Calculated properties

According to a learned potential, on slabs that it relaxed and DFT didn't, Co2Ni2N (Pmma) has an area-weighted surface energy of the Wulff shape (MLIP-relaxed slabs, no DFT relaxation) of 1.61 J m-2, a relative area of the predominant {hkl} family on the equilibrium crystal shape (ECS), from MLIP-optimized slabs without DFT reoptimization of 45 %, a flatness of the Wulff polyhedron based on surface slabs relaxed only with a machine-learned force field of 1.89, a Wulff shape elongation (MLIP-relaxed slabs, no DFT relaxation) of 1.12 and an ECS sphericity from MLFF-relaxed slabs without DFT relaxation of 0.85.
At the a learned potential, on slabs that it relaxed and DFT didn't level, LiGaGe3P4 (P21/m) shows an area-weighted surface energy of the Wulff shape (MLIP-relaxed slabs, no DFT relaxation) of 0.44 J m-2, a relative area of the predominant {hkl} family on the equilibrium crystal shape (ECS), from MLIP-optimized slabs without DFT reoptimization of 44 %, a flatness of the Wulff polyhedron based on surface slabs relaxed only with a machine-learned force field of 1.64, a Wulff shape elongation (MLIP-relaxed slabs, no DFT relaxation) of 1.4 and an ECS sphericity from MLFF-relaxed slabs without DFT relaxation of 0.79.
According to a learned potential, on slabs that it relaxed and DFT didn't, CsAsS6 (Pmn21) has an area-weighted surface energy of the Wulff shape (MLIP-relaxed slabs, no DFT relaxation) of 0.17 J m-2, a relative area of the predominant {hkl} family on the equilibrium crystal shape (ECS), from MLIP-optimized slabs without DFT reoptimization of 26 %, a flatness of the Wulff polyhedron based on surface slabs relaxed only with a machine-learned force field of 1.05, a Wulff shape elongation (MLIP-relaxed slabs, no DFT relaxation) of 1.18 and an ECS sphericity from MLFF-relaxed slabs without DFT relaxation of 0.93.
At the a learned potential, on slabs that it relaxed and DFT didn't level, trigonal Hf7Se12S2 (P-3) shows an area-weighted surface energy of the Wulff shape (MLIP-relaxed slabs, no DFT relaxation) of 0.28 J m-2, a relative area of the predominant {hkl} family on the equilibrium crystal shape (ECS), from MLIP-optimized slabs without DFT reoptimization of 75 %, a flatness of the Wulff polyhedron based on surface slabs relaxed only with a machine-learned force field of 5.85, a Wulff shape elongation (MLIP-relaxed slabs, no DFT relaxation) of 1 and an ECS sphericity from MLFF-relaxed slabs without DFT relaxation of 0.58.
At the a learned potential, on slabs that it relaxed and DFT didn't level, monoclinic RbTi10Nb5Tl2PbSn4 (C2/m) shows an area-weighted surface energy of the Wulff shape (MLIP-relaxed slabs, no DFT relaxation) of 0.38 J m-2, a relative area of the predominant {hkl} family on the equilibrium crystal shape (ECS), from MLIP-optimized slabs without DFT reoptimization of 83 %, a flatness of the Wulff polyhedron based on surface slabs relaxed only with a machine-learned force field of 8.66, a Wulff shape elongation (MLIP-relaxed slabs, no DFT relaxation) of 1.02 and an ECS sphericity from MLFF-relaxed slabs without DFT relaxation of 0.47.
According to a learned potential, on slabs that it relaxed and DFT didn't, rhombohedral Mg3V3O8 (magnesium vanadium oxide) (R-3m) has an area-weighted surface energy of the Wulff shape (MLIP-relaxed slabs, no DFT relaxation) of 1.41 J m-2, a relative area of the predominant {hkl} family on the equilibrium crystal shape (ECS), from MLIP-optimized slabs without DFT reoptimization of 39 %, a flatness of the Wulff polyhedron based on surface slabs relaxed only with a machine-learned force field of 1, a Wulff shape elongation (MLIP-relaxed slabs, no DFT relaxation) of 1.02 and an ECS sphericity from MLFF-relaxed slabs without DFT relaxation of 0.95.
At the a learned potential, on slabs that it relaxed and DFT didn't level, RbLa2Ti2TaO10 (P21/c) shows an area-weighted surface energy of the Wulff shape (MLIP-relaxed slabs, no DFT relaxation) of 0.69 J m-2, a relative area of the predominant {hkl} family on the equilibrium crystal shape (ECS), from MLIP-optimized slabs without DFT reoptimization of 57 %, a flatness of the Wulff polyhedron based on surface slabs relaxed only with a machine-learned force field of 3.39, a Wulff shape elongation (MLIP-relaxed slabs, no DFT relaxation) of 1 and an ECS sphericity from MLFF-relaxed slabs without DFT relaxation of 0.73.
At the a learned potential, on slabs that it relaxed and DFT didn't level, trigonal CsZr9Bi6N6 (cesium zirconium bismuth nitride) (P31m) shows an area-weighted surface energy of the Wulff shape (MLIP-relaxed slabs, no DFT relaxation) of 0.52 J m-2, a relative area of the predominant {hkl} family on the equilibrium crystal shape (ECS), from MLIP-optimized slabs without DFT reoptimization of 57 %, a flatness of the Wulff polyhedron based on surface slabs relaxed only with a machine-learned force field of 3.08, a Wulff shape elongation (MLIP-relaxed slabs, no DFT relaxation) of 1 and an ECS sphericity from MLFF-relaxed slabs without DFT relaxation of 0.74.
At the a learned potential, on slabs that it relaxed and DFT didn't level, tetragonal intermetallic Mn4AlBi4 (I4/m) shows an area-weighted surface energy of the Wulff shape (MLIP-relaxed slabs, no DFT relaxation) of 0.52 J m-2, a relative area of the predominant {hkl} family on the equilibrium crystal shape (ECS), from MLIP-optimized slabs without DFT reoptimization of 60 %, a flatness of the Wulff polyhedron based on surface slabs relaxed only with a machine-learned force field of 1, a Wulff shape elongation (MLIP-relaxed slabs, no DFT relaxation) of 1.97 and an ECS sphericity from MLFF-relaxed slabs without DFT relaxation of 0.87.
At the a learned potential, on slabs that it relaxed and DFT didn't level, trigonal intermetallic Pt2Ga3 (P-3m1) (face: (0 0 1)) shows an area-weighted surface energy of the Wulff shape (MLIP-relaxed slabs, no DFT relaxation) of 1.31 J m-2, a relative area of the predominant {hkl} family on the equilibrium crystal shape (ECS), from MLIP-optimized slabs without DFT reoptimization of 61 %, a flatness of the Wulff polyhedron based on surface slabs relaxed only with a machine-learned force field of 1, a Wulff shape elongation (MLIP-relaxed slabs, no DFT relaxation) of 1.07, an ECS sphericity from MLFF-relaxed slabs without DFT relaxation of 0.91 and a Wulff area fraction of {001} from slabs relaxed with a machine-learned potential and not with DFT of 6 %.
According to a learned potential, on slabs that it relaxed and DFT didn't, trigonal KGa5Ge3Si12Se4 (P-3m1) has an area-weighted surface energy of the Wulff shape (MLIP-relaxed slabs, no DFT relaxation) of 0.57 J m-2, a relative area of the predominant {hkl} family on the equilibrium crystal shape (ECS), from MLIP-optimized slabs without DFT reoptimization of 63 %, a flatness of the Wulff polyhedron based on surface slabs relaxed only with a machine-learned force field of 3.23, a Wulff shape elongation (MLIP-relaxed slabs, no DFT relaxation) of 1 and an ECS sphericity from MLFF-relaxed slabs without DFT relaxation of 0.73.
According to a learned potential, on slabs that it relaxed and DFT didn't, tetragonal NaFe4As2 (sodium iron arsenide) (P42/mnm) has an area-weighted surface energy of the Wulff shape (MLIP-relaxed slabs, no DFT relaxation) of 1.25 J m-2, a relative area of the predominant {hkl} family on the equilibrium crystal shape (ECS), from MLIP-optimized slabs without DFT reoptimization of 32 %, a flatness of the Wulff polyhedron based on surface slabs relaxed only with a machine-learned force field of 1, a Wulff shape elongation (MLIP-relaxed slabs, no DFT relaxation) of 1.1 and an ECS sphericity from MLFF-relaxed slabs without DFT relaxation of 0.96.
According to a learned potential, on slabs that it relaxed and DFT didn't, monoclinic NaHg2AlO4 (sodium mercury aluminum oxide) (P2/c) has an area-weighted surface energy of the Wulff shape (MLIP-relaxed slabs, no DFT relaxation) of 0.58 J m-2, a relative area of the predominant {hkl} family on the equilibrium crystal shape (ECS), from MLIP-optimized slabs without DFT reoptimization of 54 %, a flatness of the Wulff polyhedron based on surface slabs relaxed only with a machine-learned force field of 1.01, a Wulff shape elongation (MLIP-relaxed slabs, no DFT relaxation) of 1.94 and an ECS sphericity from MLFF-relaxed slabs without DFT relaxation of 0.85.
According to a learned potential, on slabs that it relaxed and DFT didn't, rhombohedral La4Cu2Ga2Si2BrF (R3m) has an area-weighted surface energy of the Wulff shape (MLIP-relaxed slabs, no DFT relaxation) of 0.62 J m-2, a relative area of the predominant {hkl} family on the equilibrium crystal shape (ECS), from MLIP-optimized slabs without DFT reoptimization of 65 %, a flatness of the Wulff polyhedron based on surface slabs relaxed only with a machine-learned force field of 3.66, a Wulff shape elongation (MLIP-relaxed slabs, no DFT relaxation) of 1 and an ECS sphericity from MLFF-relaxed slabs without DFT relaxation of 0.69.
According to a learned potential, on slabs that it relaxed and DFT didn't, CsMn2Se3 (Cmcm) has an area-weighted surface energy of the Wulff shape (MLIP-relaxed slabs, no DFT relaxation) of 0.25 J m-2, a relative area of the predominant {hkl} family on the equilibrium crystal shape (ECS), from MLIP-optimized slabs without DFT reoptimization of 32 %, a flatness of the Wulff polyhedron based on surface slabs relaxed only with a machine-learned force field of 1.09, a Wulff shape elongation (MLIP-relaxed slabs, no DFT relaxation) of 2.01 and an ECS sphericity from MLFF-relaxed slabs without DFT relaxation of 0.88.
According to a learned potential, on slabs that it relaxed and DFT didn't, tetragonal Pt4HgCdB2 (platinum mercury cadmium boride) (I-42m) (face: (0 0 1)) has an area-weighted surface energy of the Wulff shape (MLIP-relaxed slabs, no DFT relaxation) of 1.25 J m-2, a relative area of the predominant {hkl} family on the equilibrium crystal shape (ECS), from MLIP-optimized slabs without DFT reoptimization of 69 %, a flatness of the Wulff polyhedron based on surface slabs relaxed only with a machine-learned force field of 1.69, a Wulff shape elongation (MLIP-relaxed slabs, no DFT relaxation) of 1, an ECS sphericity from MLFF-relaxed slabs without DFT relaxation of 0.87 and a Wulff area fraction of {001} from slabs relaxed with a machine-learned potential and not with DFT of 19 %.
At the a learned potential, on slabs that it relaxed and DFT didn't level, cubic intermetallic TaRu3 (Pm-3m) shows an area-weighted surface energy of the Wulff shape (MLIP-relaxed slabs, no DFT relaxation) of 3.20 J m-2, a relative area of the predominant {hkl} family on the equilibrium crystal shape (ECS), from MLIP-optimized slabs without DFT reoptimization of 50 %, a flatness of the Wulff polyhedron based on surface slabs relaxed only with a machine-learned force field of 1, a Wulff shape elongation (MLIP-relaxed slabs, no DFT relaxation) of 1 and an ECS sphericity from MLFF-relaxed slabs without DFT relaxation of 0.96.
At the a learned potential, on slabs that it relaxed and DFT didn't level, L21 Cu2MnAl (face: (1 0 0)) shows an area-weighted surface energy of the Wulff shape (MLIP-relaxed slabs, no DFT relaxation) of 1.76 J m-2, a relative area of the predominant {hkl} family on the equilibrium crystal shape (ECS), from MLIP-optimized slabs without DFT reoptimization of 64 %, a flatness of the Wulff polyhedron based on surface slabs relaxed only with a machine-learned force field of 1, a Wulff shape elongation (MLIP-relaxed slabs, no DFT relaxation) of 1, an ECS sphericity from MLFF-relaxed slabs without DFT relaxation of 0.96 and a Wulff area fraction of {100} from slabs relaxed with a machine-learned potential and not with DFT of 6 %.
According to a learned potential, on slabs that it relaxed and DFT didn't, NaHf2RuBi2 (P4/mmm) has an area-weighted surface energy of the Wulff shape (MLIP-relaxed slabs, no DFT relaxation) of 0.59 J m-2, a relative area of the predominant {hkl} family on the equilibrium crystal shape (ECS), from MLIP-optimized slabs without DFT reoptimization of 61 %, a flatness of the Wulff polyhedron based on surface slabs relaxed only with a machine-learned force field of 1.47, a Wulff shape elongation (MLIP-relaxed slabs, no DFT relaxation) of 1 and an ECS sphericity from MLFF-relaxed slabs without DFT relaxation of 0.87.
At the a learned potential, on slabs that it relaxed and DFT didn't level, tetragonal Na2MgSnSe4 (sodium magnesium tin selenide) (P4/nbm) (face: (0 0 1)) shows an area-weighted surface energy of the Wulff shape (MLIP-relaxed slabs, no DFT relaxation) of 0.35 J m-2, a relative area of the predominant {hkl} family on the equilibrium crystal shape (ECS), from MLIP-optimized slabs without DFT reoptimization of 32 %, a flatness of the Wulff polyhedron based on surface slabs relaxed only with a machine-learned force field of 1, a Wulff shape elongation (MLIP-relaxed slabs, no DFT relaxation) of 2.96, an ECS sphericity from MLFF-relaxed slabs without DFT relaxation of 0.84 and a Wulff area fraction of {001} from slabs relaxed with a machine-learned potential and not with DFT of 0.00 %.
At the a learned potential, on slabs that it relaxed and DFT didn't level, tetragonal Na2ZnSi2P4 (P-4m2) shows an area-weighted surface energy of the Wulff shape (MLIP-relaxed slabs, no DFT relaxation) of 0.52 J m-2, a relative area of the predominant {hkl} family on the equilibrium crystal shape (ECS), from MLIP-optimized slabs without DFT reoptimization of 42 %, a flatness of the Wulff polyhedron based on surface slabs relaxed only with a machine-learned force field of 1.96, a Wulff shape elongation (MLIP-relaxed slabs, no DFT relaxation) of 1 and an ECS sphericity from MLFF-relaxed slabs without DFT relaxation of 0.86.
According to a learned potential, on slabs that it relaxed and DFT didn't, monoclinic Ga3CrO6 (gallium chromium oxide) (P21/m) has an area-weighted surface energy of the Wulff shape (MLIP-relaxed slabs, no DFT relaxation) of 1.13 J m-2, a relative area of the predominant {hkl} family on the equilibrium crystal shape (ECS), from MLIP-optimized slabs without DFT reoptimization of 44 %, a flatness of the Wulff polyhedron based on surface slabs relaxed only with a machine-learned force field of 1.61, a Wulff shape elongation (MLIP-relaxed slabs, no DFT relaxation) of 1.19 and an ECS sphericity from MLFF-relaxed slabs without DFT relaxation of 0.81.
At the a learned potential, on slabs that it relaxed and DFT didn't level, monoclinic Cs2Hg3C22 (cesium mercury carbide) (P2/m) shows an area-weighted surface energy of the Wulff shape (MLIP-relaxed slabs, no DFT relaxation) of 0.59 J m-2, a relative area of the predominant {hkl} family on the equilibrium crystal shape (ECS), from MLIP-optimized slabs without DFT reoptimization of 74 %, a flatness of the Wulff polyhedron based on surface slabs relaxed only with a machine-learned force field of 8.61, a Wulff shape elongation (MLIP-relaxed slabs, no DFT relaxation) of 1.03 and an ECS sphericity from MLFF-relaxed slabs without DFT relaxation of 0.48.
According to a learned potential, on slabs that it relaxed and DFT didn't, tetragonal Cd2GeSiAs4 (I-42m) (face: (0 0 1)) has an area-weighted surface energy of the Wulff shape (MLIP-relaxed slabs, no DFT relaxation) of 0.63 J m-2, a relative area of the predominant {hkl} family on the equilibrium crystal shape (ECS), from MLIP-optimized slabs without DFT reoptimization of 46 %, a flatness of the Wulff polyhedron based on surface slabs relaxed only with a machine-learned force field of 1, a Wulff shape elongation (MLIP-relaxed slabs, no DFT relaxation) of 1.05, an ECS sphericity from MLFF-relaxed slabs without DFT relaxation of 0.95 and a Wulff area fraction of {001} from slabs relaxed with a machine-learned potential and not with DFT of 7 %.
According to a learned potential, on slabs that it relaxed and DFT didn't, monoclinic GeO2 (P2/m) has an area-weighted surface energy of the Wulff shape (MLIP-relaxed slabs, no DFT relaxation) of 1.24 J m-2, a relative area of the predominant {hkl} family on the equilibrium crystal shape (ECS), from MLIP-optimized slabs without DFT reoptimization of 31 %, a flatness of the Wulff polyhedron based on surface slabs relaxed only with a machine-learned force field of 1.05, a Wulff shape elongation (MLIP-relaxed slabs, no DFT relaxation) of 1.88 and an ECS sphericity from MLFF-relaxed slabs without DFT relaxation of 0.86.
At the a learned potential, on slabs that it relaxed and DFT didn't level, tetragonal NdZrSb (neodymium zirconium antimonide) (I4/mmm) shows an area-weighted surface energy of the Wulff shape (MLIP-relaxed slabs, no DFT relaxation) of 1.27 J m-2, a relative area of the predominant {hkl} family on the equilibrium crystal shape (ECS), from MLIP-optimized slabs without DFT reoptimization of 31 %, a flatness of the Wulff polyhedron based on surface slabs relaxed only with a machine-learned force field of 1.39, a Wulff shape elongation (MLIP-relaxed slabs, no DFT relaxation) of 1 and an ECS sphericity from MLFF-relaxed slabs without DFT relaxation of 0.92.
According to a learned potential, on slabs that it relaxed and DFT didn't, tetragonal AlTi4N4 (aluminum titanium nitride) (I4/m) (face: (0 0 1)) has an area-weighted surface energy of the Wulff shape (MLIP-relaxed slabs, no DFT relaxation) of 1.78 J m-2, a relative area of the predominant {hkl} family on the equilibrium crystal shape (ECS), from MLIP-optimized slabs without DFT reoptimization of 40 %, a flatness of the Wulff polyhedron based on surface slabs relaxed only with a machine-learned force field of 1, a Wulff shape elongation (MLIP-relaxed slabs, no DFT relaxation) of 1.09, an ECS sphericity from MLFF-relaxed slabs without DFT relaxation of 0.86 and a Wulff area fraction of {001} from slabs relaxed with a machine-learned potential and not with DFT of 32 %.
At the a learned potential, on slabs that it relaxed and DFT didn't level, rhombohedral LaGaF (lanthanum gallium fluoride) (R-3m) shows an area-weighted surface energy of the Wulff shape (MLIP-relaxed slabs, no DFT relaxation) of 0.93 J m-2, a relative area of the predominant {hkl} family on the equilibrium crystal shape (ECS), from MLIP-optimized slabs without DFT reoptimization of 32 %, a flatness of the Wulff polyhedron based on surface slabs relaxed only with a machine-learned force field of 1.51, a Wulff shape elongation (MLIP-relaxed slabs, no DFT relaxation) of 1 and an ECS sphericity from MLFF-relaxed slabs without DFT relaxation of 0.91.
According to a learned potential, on slabs that it relaxed and DFT didn't, Nb2Mo4GaSb (Pmmm) has an area-weighted surface energy of the Wulff shape (MLIP-relaxed slabs, no DFT relaxation) of 2.75 J m-2, a relative area of the predominant {hkl} family on the equilibrium crystal shape (ECS), from MLIP-optimized slabs without DFT reoptimization of 17 %, a flatness of the Wulff polyhedron based on surface slabs relaxed only with a machine-learned force field of 1.05, a Wulff shape elongation (MLIP-relaxed slabs, no DFT relaxation) of 1.01 and an ECS sphericity from MLFF-relaxed slabs without DFT relaxation of 0.98.
At the a learned potential, on slabs that it relaxed and DFT didn't level, tetragonal KSe2 (potassium selenide) (I4/mcm) shows an area-weighted surface energy of the Wulff shape (MLIP-relaxed slabs, no DFT relaxation) of 0.08 J m-2, a relative area of the predominant {hkl} family on the equilibrium crystal shape (ECS), from MLIP-optimized slabs without DFT reoptimization of 94 %, a flatness of the Wulff polyhedron based on surface slabs relaxed only with a machine-learned force field of 1, a Wulff shape elongation (MLIP-relaxed slabs, no DFT relaxation) of 2.28 and an ECS sphericity from MLFF-relaxed slabs without DFT relaxation of 0.85.
According to a learned potential, on slabs that it relaxed and DFT didn't, tetragonal LiY3Sc4Si3Te (P4/nmm) has an area-weighted surface energy of the Wulff shape (MLIP-relaxed slabs, no DFT relaxation) of 0.69 J m-2, a relative area of the predominant {hkl} family on the equilibrium crystal shape (ECS), from MLIP-optimized slabs without DFT reoptimization of 64 %, a flatness of the Wulff polyhedron based on surface slabs relaxed only with a machine-learned force field of 3.5, a Wulff shape elongation (MLIP-relaxed slabs, no DFT relaxation) of 1 and an ECS sphericity from MLFF-relaxed slabs without DFT relaxation of 0.71.
According to a learned potential, on slabs that it relaxed and DFT didn't, tetragonal Gd2Ge2O7 (P41212) has an area-weighted surface energy of the Wulff shape (MLIP-relaxed slabs, no DFT relaxation) of 1.51 J m-2, a relative area of the predominant {hkl} family on the equilibrium crystal shape (ECS), from MLIP-optimized slabs without DFT reoptimization of 27 %, a flatness of the Wulff polyhedron based on surface slabs relaxed only with a machine-learned force field of 1.16, a Wulff shape elongation (MLIP-relaxed slabs, no DFT relaxation) of 1 and an ECS sphericity from MLFF-relaxed slabs without DFT relaxation of 0.93.